According to r2SCAN, AgCdGaTe$_{3}$ [Cc] has an E$_{f}$ of -0.40 eV per atom. At the HSE06 level, RbPd$_{3}$O$_{6}$ [C2/m] shows a computed minimum vertical gap between the valence and conduction bands of 1.98 eV and a bandgap calculated with spin–orbit coupling (SOC) of 1.89 eV.